Simulation summary

Task: estimate the ωB97M-V//ωB97X-D3(BJ) result for the gas-phase silylation MoH2(EtCp)2 + SiH4 → MoH2(EtCp)(SiH3) + EtCpH (EtCpH: 1-ethylcyclopentadiene).
Answer: ratio of the Eckart tunneling-corrected to the uncorrected rate constant at 100 °C (highest TS, singlet pathway) 1, ratio of the Eckart tunneling-corrected to the uncorrected rate constant at 200 °C (highest TS, singlet pathway) 1, ratio of the Eckart tunneling-corrected to the uncorrected rate constant at 300 °C (highest TS, singlet pathway) 1 and ratio of the Eckart tunneling-corrected to the uncorrected rate constant at 400 °C (highest TS, singlet pathway) 1

Q: What does ωB97M-V//ωB97X-D3(BJ) give for gas-phase silyl group transfer between RuOF4 and SiHCl3 producing RuO(SiCl3)F3 and HF?
A: The Eckart tunnelling correction κ for the highest-energy TS at 100 °C is 3.6, the Eckart tunnelling correction κ for the highest-energy TS at 200 °C is 2, the Eckart tunnelling correction κ for the highest-energy TS at 300 °C is 1.6 and the Eckart tunnelling correction κ for the highest-energy TS at 400 °C is 1.4.

Task: estimate the ωB97M-V//ωB97X-D3(BJ) result for the gas-phase protolysis W(NH2)3F3 + NH3 → W(NH2)4F2 + HF.
Answer: Eckart tunnelling correction κ for the highest-energy TS at 100 °C 1.1, Eckart tunnelling correction κ for the highest-energy TS at 200 °C 1.1, Eckart tunnelling correction κ for the highest-energy TS at 300 °C 1 and Eckart tunnelling correction κ for the highest-energy TS at 400 °C 1

Task: estimate the ωB97M-V//ωB97X-D3(BJ) result for the gas-phase abstraction Ni(dmap)2 + CH3 → Ni(CH3N(CH2)CH2CH(CH3)O)(dmap) + CH4 (dmap: 1-dimethylamino-2-propoxide) (remark: spin-contaminated).
Answer: Eckart tunnelling correction κ for the highest-energy TS at 100 °C 12, Eckart tunnelling correction κ for the highest-energy TS at 200 °C 4.1, Eckart tunnelling correction κ for the highest-energy TS at 300 °C 2.5 and Eckart tunnelling correction κ for the highest-energy TS at 400 °C 1.9

Q: What does ωB97M-V//ωB97X-D3(BJ) give for WH(O)2Cl + SiH4 → WH2(O)2 + SiH3Cl (gas-phase ligand exchange)?
A: The Eckart tunnelling correction κ for the highest-energy TS at 100 °C is 1.1, the Eckart tunnelling correction κ for the highest-energy TS at 200 °C is 1, the Eckart tunnelling correction κ for the highest-energy TS at 300 °C is 1 and the Eckart tunnelling correction κ for the highest-energy TS at 400 °C is 1.

Q: What does ωB97M-V//ωB97X-D3(BJ) give for the insertion Pt(CH3)2(CO)2(g) + SiF2(g) → Pt(SiF2CH3)(CH3)(CO)2(g)?
A: The Eckart tunnelling correction κ for the highest-energy TS at 100 °C is 1.1, the Eckart tunnelling correction κ for the highest-energy TS at 200 °C is 1, the Eckart tunnelling correction κ for the highest-energy TS at 300 °C is 1 and the Eckart tunnelling correction κ for the highest-energy TS at 400 °C is 1.

Q: What does ωB97M-V//ωB97X-D3(BJ) give for the gas-phase conversion of SiHCl3 to SiCl3OCH2CH3 via protonolysis by CH3CH2OH with release of H2?
A: The Eckart tunnelling correction κ for the highest-energy TS at 100 °C is 4.4, the Eckart tunnelling correction κ for the highest-energy TS at 200 °C is 2.3, the Eckart tunnelling correction κ for the highest-energy TS at 300 °C is 1.7 and the Eckart tunnelling correction κ for the highest-energy TS at 400 °C is 1.5.

Q: What does ωB97M-V//ωB97X-D3(BJ) give for the gas-phase conversion of MoCl2F3 to MoClF4 via protonolysis by HF with release of HCl?
A: The Eckart tunnelling correction κ for the highest-energy TS at 100 °C is 1, the Eckart tunnelling correction κ for the highest-energy TS at 200 °C is 1, the Eckart tunnelling correction κ for the highest-energy TS at 300 °C is 1 and the Eckart tunnelling correction κ for the highest-energy TS at 400 °C is 1.

Q: What does ωB97M-V//ωB97X-D3(BJ) give for the gas-phase insertion SiH(CH3)3 + SiCl2 → CH3Si(CH3)2SiHCl2?
A: The Eckart tunnelling correction κ for the highest-energy TS at 100 °C is 1.1, the Eckart tunnelling correction κ for the highest-energy TS at 200 °C is 1.1, the Eckart tunnelling correction κ for the highest-energy TS at 300 °C is 1 and the Eckart tunnelling correction κ for the highest-energy TS at 400 °C is 1.

Q: What does ωB97M-V//ωB97X-D3(BJ) give for the gas-phase conversion of Pt(CH3)2(CO)2 to Pt(NH2NH)(CH3)(CO)2 via protonolysis by N2H4 with release of CH4?
A: The Eckart tunnelling correction κ for the highest-energy TS at 100 °C is 9.5, the Eckart tunnelling correction κ for the highest-energy TS at 200 °C is 3.2, the Eckart tunnelling correction κ for the highest-energy TS at 300 °C is 2.1 and the Eckart tunnelling correction κ for the highest-energy TS at 400 °C is 1.7.

Task: estimate the ωB97M-V//ωB97X-D3(BJ) result for the gas-phase oxidative addition Pt(acac)2 + CH3OH → PtH(CH3O)(acac)2 (acac: acetylacetonate).
Answer: Eckart tunnelling correction κ for the highest-energy TS at 100 °C 3.6, Eckart tunnelling correction κ for the highest-energy TS at 200 °C 2.1, Eckart tunnelling correction κ for the highest-energy TS at 300 °C 1.6 and Eckart tunnelling correction κ for the highest-energy TS at 400 °C 1.4

Task: estimate the ωB97M-V//ωB97X-D3(BJ) result for the gas-phase protolysis Ti(CH3)2Cp2 + N2H4 → Ti(NH2NH)(CH3)Cp2 + CH4.
Answer: Eckart tunnelling correction κ for the highest-energy TS at 100 °C 8.2, Eckart tunnelling correction κ for the highest-energy TS at 200 °C 3, Eckart tunnelling correction κ for the highest-energy TS at 300 °C 2 and Eckart tunnelling correction κ for the highest-energy TS at 400 °C 1.7

Task: estimate the ωB97M-V//ωB97X-D3(BJ) result for the gas-phase oxidative addition CuCp + HCl → CuHCpCl.
Answer: triplet-path quantum tunneling correction factor (Eckart method, highest TS, T = 100 °C) 1, triplet-path quantum tunneling correction factor (Eckart method, highest TS, T = 200 °C) 1, triplet-path quantum tunneling correction factor (Eckart method, highest TS, T = 300 °C) 1 and triplet-path quantum tunneling correction factor (Eckart method, highest TS, T = 400 °C) 1